Computed values

crystal, space group, case, functional, largest atomic spin magnetic moment [μ_B], lab value
trimanganese tetraoxide, No. 43, under uniaxial strain of -2.4% in the [001] direction, optB88-vdW, 4.161, "unstrained Mn3O4 (hausmannite, I41/amd): ordered moment 3.05 μB (for Mn, 29 K, octahedral B site)"
Mn2AsCl, No. 99, -, PBE, 4.041, -